Simulation summary

r2SCAN molecular dynamics run on Si(100)-(2×1), with one Cl on each dimer atom, one impact of a neutral 75 eV Ar atom, incident along the normal, aimed at a point 0.1 Å from the highest atom, which is Cl, on a line that passes 0.10 Å from Cl 1.9 Å above the top and 0.67 Å from Si at the top, slab at 0 K, depths below the host's highest atom, negative above it (remark: one trajectory, not a mean) finished: projectile nearest-neighbour distance after 0.7 fs = 3.68 Å, projectile nearest-neighbour distance after 4.1 fs = 3.03 Å, projectile nearest-neighbour distance after 7.5 fs = 2.38 Å, projectile nearest-neighbour distance after 11 fs = 1.75 Å, projectile nearest-neighbour distance after 15 fs = 1.25 Å, projectile nearest-neighbour distance after 16 fs = 1.22 Å
r2SCAN molecular dynamics run on β-Si3N4(0001) with 6.0 NH2 and 6.0 NH per nm², after adding 2.7 HCl per nm², one impact of a neutral 25 eV Ar atom, incident along the normal, on a line that passes 1.67 Å from Cl 1.9 Å above the top and 1.51 Å from H 0.5 Å above the top, slab at 0 K, depths below the host's highest atom, negative above it (remark: one trajectory, not a mean) finished: projectile nearest-neighbour distance after 38.5 fs = 2.23 Å, projectile nearest-neighbour distance after 45.2 fs = 1.96 Å, projectile nearest-neighbour distance after 57.8 fs = 1.82 Å, projectile nearest-neighbour distance after 60.4 fs = 1.96 Å, projectile nearest-neighbour distance after 125.4 fs = 1.80 Å, projectile nearest-neighbour distance after 165.8 fs = 2.54 Å
r2SCAN molecular dynamics run on clean Si0.5Ge0.5(100) p(2x2) slab with tilted dimers, one impact of a neutral 35 eV Ar atom, normal incidence, aim offset 0.1 Å from the highest Si atom, miss distances 0.10 Å from Si at 0.9 Å depth and 1.97 Å from Ge at 3.1 Å depth, slab 0 K, depth below the host's highest atom, negative above (remark: one trajectory, not a mean) finished: projectile nearest-neighbour distance after 1 fs = 3.87 Å, projectile nearest-neighbour distance after 6 fs = 3.29 Å, projectile nearest-neighbour distance after 11 fs = 2.64 Å, projectile nearest-neighbour distance after 16.1 fs = 2.01 Å, projectile nearest-neighbour distance after 21.7 fs = 1.46 Å, projectile nearest-neighbour distance after 23 fs = 1.42 Å
r2SCAN molecular dynamics run on α-quartz SiO2(0001) with 9.7 geminal silanol groups/nm², dosed with 5.6 HCl/nm², one impact of a neutral 25 eV Ar atom, perpendicular incidence, target point 0.1 Å from the highest Si, line 1.22 Å from Cl lying 0.6 Å above the top and 0.10 Å from Si lying 1.1 Å below the top, substrate at 0 K, depth zero at the host's highest atom and negative above it (remark: one trajectory, not a mean) finished: projectile nearest-neighbour distance after 35.9 fs = 1.97 Å, projectile nearest-neighbour distance after 47.9 fs = 1.84 Å, projectile nearest-neighbour distance after 94.4 fs = 2.67 Å, projectile nearest-neighbour distance after 170.9 fs = 2.95 Å, projectile nearest-neighbour distance after 212 fs = 2.73 Å, projectile nearest-neighbour distance after 289.3 fs = 3.22 Å
r2SCAN molecular dynamics run on GaN(0001), with three Cl for every four top Ga atoms, one impact of a neutral 25 eV Ar atom, incident along the normal, aimed at a point 0.1 Å from the highest Ga atom, on a line that passes 1.78 Å from Cl 1.8 Å above the top and 1.85 Å from Cl 1.8 Å above the top, slab at 0 K, depths below the host's highest atom, negative above it (remark: one trajectory, not a mean) finished: projectile nearest-neighbour distance after 41.8 fs = 1.65 Å, projectile nearest-neighbour distance after 46.4 fs = 1.79 Å, projectile nearest-neighbour distance after 138.4 fs = 3.00 Å, projectile nearest-neighbour distance after 220.3 fs = 3.27 Å, projectile nearest-neighbour distance after 270.8 fs = 3.17 Å, projectile nearest-neighbour distance after 338.2 fs = 4.04 Å